Simulation summary

PBEsol predicts that the (100) surface plane of orthorhombic InGa<sub>3</sub>AlP<sub>5</sub> (space group Imm2, #44) (3.9 Å slab) has a theoretical band gap of 1.64 eV. BEEF-vdW gives Cd<sub>Bi</sub> (next to 6 Te) in sulphotsumoite (Bi<sub>3</sub>Te<sub>2</sub>S) (doped with 16.7% cadmium) a theoretical widest gap near the Fermi level of 0.218 eV and a theoretical gap between filled and empty levels of 0.000 eV. r²SCAN predicts that Mn<sub>Ti</sub><sup>0</sup> in cubic TiMoMn<sub>4</sub> (space group F-43m, #216) (supercell size: 24 atoms, reference: pure elements) has a formation energy of -0.69 eV. PET-MAD-S 1.6 (machine-learned potential) predicts that Zn substituting for Al (9-fold site) in La3Cu2Al3 (space group P21/m) (1 in 12) has a substitution energy of 0.15 eV. mBEEF gives tetragonal MgMnAu<sub>2</sub> (space group P4/mmm, #123) a density of states within about 0.2 eV of the Fermi level of 0.336 states/eV per atom, a mean Fermi velocity of 9.415 10⁵ m/s, a spin polarisation near the Fermi level of -24.90 % and a largest spin moment on one atom of 4.184 μB. PBEsol predicts that the (110) surface plane of inverse Heusler Mn<sub>2</sub>CoGe (8.0 Å slab) (remark: doubtful: the run may have ended in a false, metastable or unconverged electronic or spin state) has a spin polarisation near the Fermi level of -2.34 %. LDA predicts that a (001)-oriented film of Rh<sub>3</sub>Ni<sub>4</sub> (≈12-Å-thick layer, film plane {100} in the underlying cubic frame, outermost Rh exchanged for Ir) has a magnetic moment of 0.24 μB/atom. SevenNet-l3i5 (machine-learned potential) predicts that cubic Sr<sub>3</sub>InO (space group Pm-3m, #221) has a bulk modulus of 38 GPa. r²SCAN gives the (110) surface of Ag2HgGeS2Te2 (space group Fmm2) (9.0 Å film) (remark: doubtful: the cells may differ in a second way, such as a distortion that only some of them made, so their differences needn't come from the stated change) an ionization potential of 5.44 eV. HSE06 predicts that Br<sub>I</sub> (site 4 of 5) in triclinic Cs<sub>2</sub>Hg<sub>3</sub>I<sub>8</sub> (space group P1, #1) (1 out of 16) has a theoretical widest gap near the Fermi level of 2.823 eV and a theoretical gap between filled and empty levels of 2.823 eV. HSE06 predicts that triclinic Cu<sub>4</sub>Ge<sub>2</sub>Se<sub>5</sub>S (space group P1, #1) has a theoretical band gap of 0.70 eV. r²SCAN gives Si<sub>Ge</sub> (next to 3 Cu and 6 Sc) in trigonal ScCuGe (space group P31m, #157) (1 out of 9) a density of states within about 0.4 eV of the Fermi level of 0.191 states/eV per atom. rVV10 predicts that orthorhombic Rb<sub>2</sub>PdBrCl<sub>2</sub>I (space group Amm2, #38) has an electron effective mass of 0.73 m_e. r²SCAN+SOC gives the (001) surface plane of monoclinic Sr<sub>4</sub>IrPd (space group C2/c, #15) (6.4 Å slab) a work function of 2.48 eV. HISS gives tetragonal YTi<sub>2</sub>Ga<sub>2</sub> (space group I4/mmm, #139) a magnetic moment of 0.68 μB/atom. r²SCAN predicts that orthorhombic V<sub>4</sub>Cu<sub>3</sub>Ni (space group Fmm2, #42) (remark: doubtful: the cell and its end members may not have kept one structure) has an energy of mixing from VNi and VCu in the Pmma structure of 12.06 meV/atom. HSE12s gives the (001) surface of KNO2 (space group P21/c) (13.4 Å film) an ionization potential of 6.49 eV. HISS predicts that the (11-20) surface plane of rhombohedral BeZn<sub>4</sub>S<sub>5</sub> (space group R3m, #160) (3.7 Å slab) has a theoretical band gap of 4.74 eV. r²SCAN+rVV10 predicts that an atomically thin sheet of monoclinic HPbOI (space group C2/m, #12) (3-layer) has an electron affinity of 3.50 eV. PBEsol+DMFT predicts that monoclinic Hf<sub>2</sub>TaNbCr<sub>2</sub>N<sub>6</sub> (space group C2, #5) has a largest lasting moment of a d shell in the paramagnet of 2.027 μB and a largest instantaneous moment of a d shell of 2.550 μB. HSE06 predicts that the (110) surface plane of tetragonal ZrPdIn<sub>2</sub> (space group P4/mmm, #123) (4.5 Å slab) (remark: doubtful: it includes the strain energy of another functional's geometry) has a surface energy of 1.21 J/m2. PBEsol gives the (100) surface plane of orthorhombic SrAs (space group Immm, #71) (9.1 Å slab) an ionization potential of 2.80 eV. r²SCAN+D3(BJ) predicts that monoclinic ordered ScTe<sub>0.75</sub>S<sub>2.25</sub> (space group Cm, #8) has a mean distance from Te to its 5 nearest neighbours of 2.759 Å and a mean distance from S to its 5 nearest neighbours of 2.698 Å. r²SCAN gives Ge<sub>Bi</sub> (site 2 of 2) in triclinic BaBiO<sub>3</sub> (space group P-1, #2) (1 out of 6) a density of states within about 0.4 eV of the Fermi level of 0.086 states/eV per atom. HSE06 gives Rh<sub>Mg</sub><sup>0</sup> (next to 3 Cu) in hexagonal Ba<sub>4</sub>Mg<sub>2</sub>RhCu (space group P-6m2, #187) (32-atom supercell) a density of states within about 0.4 eV of the Fermi level of 0.646 states/eV per atom. PBEsol gives ZrSn3O8 (space group Immm) a formation energy of -2.18 eV/atom. r²SCAN+rVV10 predicts that Mn<sub>Ru</sub> in tetragonal YRu<sub>2</sub>Ga<sub>2</sub>B (space group P4/mmm, #123) (1 out of 8) has a substitution energy of 1.06 eV. r²SCAN gives a (100)-oriented film of TaRu<sub>2</sub>Ge (thickness: approx. 8 Å, indexing: ordered cell, substitution: Os for outermost Ru) a density of states within about 0.2 eV of the Fermi level of 0.609 states/eV per atom. PBEsol gives monoclinic Al<sub>6</sub>PAs<sub>5</sub> (space group C2, #5) a hole mass (harmonic mean over directions) of 0.251 m_e, a shear modulus (Hill average) of 40.52 GPa, a Young's modulus (Hill average) of 102.9 GPa, a Poisson's ratio (Hill average) of 0.270 and a Vickers hardness (empirical estimate) of 6.118 GPa. PBEsol gives rhombohedral WSeO<sub>6</sub> (space group R-3, #148) a volume of 10.9 Å³/atom. SG4 predicts that monoclinic Cu<sub>3</sub>SbTe<sub>2</sub>Se<sub>2</sub> (space group C2, #5) (remark: doubtful: it includes the strain energy of another functional's geometry) has an energy of mixing from Cu3SbSe4 and Cu3SbTe4 in the I-42m structure of 5.320 meV/atom. LDA gives monoclinic MgHg<sub>2</sub>Se<sub>3</sub> (space group Cm, #8) a volume of 26.9 Å³/atom.